Simulation summary

When HgZnSn$_2$Sb$_4$ (space group Ama2) is calculated with MACE-MPA-0 (machine-learned potential), the ΔH$_f$ is 0.01 eV per atom.

We ran BEEF-vdW on HfPtPd$_2$ (space group I4/mmm) (remark: doubtful: it includes the strain energy of another functional's geometry) and found that its ΔH$_f$ is -0.84 eV per atom.

We ran r2SCAN meta-GGA on Co$_2$Ni$_3$Pt$_5$Cu$_6$ (space group P1) and found that its ΔH$_f$ is -0.01 eV per atom.

When CaRhSiN (space group P4/nmm) is calculated with HSE06 hybrid DFT (remark: doubtful: it includes the strain energy of another functional's geometry), the ΔH$_f$ is -1.15 eV per atom.

We ran PET-MAD-S 1.6 (machine-learned potential) on a sheet of Hf$_4$ZrS$_8$Te$_2$ (space group C2/m) (1L) (remark: doubtful: it includes the strain energy of another functional's geometry) and found that its ΔH$_f$ is -1.65 eV per atom.

We ran MACE-MPA-0 (machine-learned potential) on MoIr$_2$ (space group I4$_1$/amd) and found that its ΔH$_f$ is -0.26 eV per atom.

We ran rVV10 on a sheet of Bi$_3$Sb$_3$S$_4$Te$_5$ (space group P1) (1L) and found that its ΔH$_f$ is -0.17 eV per atom.

We ran BEEF-vdW on Co6AgCu7 (space group Amm2) (remark: doubtful: it includes the strain energy of another functional's geometry) and found that its ΔH$_f$ is 0.18 eV per atom.

We ran HSE06+D3(BJ) on AlTaSeS3 (space group C2/m) (remark: doubtful: it includes the strain energy of another functional's geometry) and found that its ΔH$_f$ is -1.04 eV per atom.

We ran r²SCAN+D3(BJ) on AlSb (space group P4$_2$/mnm) and found that its ΔH$_f$ is -0.15 eV per atom. Experiment gives AlSb (F-43m) a formation enthalpy of -12.034 kcal/mol, or -0.26092 eV/atom (298 K).

When PtGe2 (space group P21/c) is calculated with DFT (PBEsol), the ΔH$_f$ is -0.37 eV per atom.

We ran DFT (PBEsol) on YBiO$_4$ (space group C2/c) and found that its ΔH$_f$ is -2.09 eV per atom.